crystal	case	method	calculated energy gap between occupied and unoccupied states [eV]
enargite Cu3AsS4	Pb_{Cu} (site 1 of 2), substituted fraction x = 1/12	HSE06 hybrid DFT	0.000